r2SCAN+rVV10 predicts that Sn3Te2S10 (C2/m, monoclinic) has an average volume per atom of 23.9 Å³/atom.
r2SCAN+rVV10 predicts that Li2HgSiTe4 (I-4, tetragonal) has an average volume per atom of 30.5 Å³/atom.